Computed values

Q: What does DD-PBE0 on HSE06 geometries give for Cd on Zr's site in monoclinic ZrO2 [P21/c] (charge -1, spin 1/2, about C1 symmetry, nucleus: Zr with 7 O at 2.06 to 2.29 Å, 2.15 Å from the atom with the most spin) (remark: this charge is never the stable one; the isotropic part is numerically unsure by about 3 MHz; the isotropic part lacks core polarization)?
A: The isotropic ⁹¹Zr hyperfine coupling a is 10.1 MHz.

Task: estimate the r²SCAN on HSE06 geometries result for Ta_Hf-Mg_Hf in HfZrO4 (HZO) [Pc] (polar orthorhombic phase, Hf and Zr in alternate (001) planes, charge 0, spin 1/2, about C1 symmetry, nucleus: Zr with 7 O at 2.02 to 2.28 Å, 2.28 Å from the atom with the most spin) (remark: the isotropic part is numerically unsure by about 3 MHz; the isotropic part lacks core polarization; in a test radical the isotropic part was over 25% off the all-electron value).
Answer: isotropic ⁹¹Zr hyperfine coupling a 9.12 MHz